According to r2SCAN meta-GGA, B on Ga's site next to interstitial F in wurtzite GaN in P63mc (charge 0, C1 but nearly Cs symmetry, local vibrational mode: the 4th highest of 7) (remark: may lie within the host's longitudinal optical band) has a kinetic energy distribution (KED) fraction for the B atom in the defect of 0.38, a proportion of the vibrational mode's kinetic energy carried by an N neighbour 1.62 Å away from the B of the defect (greater share of 2 such neighbours) of 0.11, a KE(N)/KE(mode) for N at 1.62 Å from defect B (lower ratio of 2 such atoms) of 0.09, a mode kinetic energy fraction on N at 1.63 Å from the defect's B of 0.03 and a vibration angle of the defect's B atom with respect to the c-axis of 18 deg.